First-principles data

With HSE06+D3, we obtain for TiBr2I2 (Cmmm) (+5.4% shear strain between [001] and [100]) a mean distance to the nearest neighbour of 2.553 Å, a shortest distance from Ti to its first shell of neighbours of 2.394 Å and a longest distance from Ti to its first shell of neighbours of 2.394 Å.
Calculations on Fe₂Pt₃Pd₇ (C2/m) (+3.6% shear strain between [010] and [100]) with DFT-PBEsol yield a mean distance to the nearest neighbour of 2.669 Å, a shortest distance from Pt to its first shell of neighbours of 2.653 Å and a longest distance from Pt to its first shell of neighbours of 2.802 Å.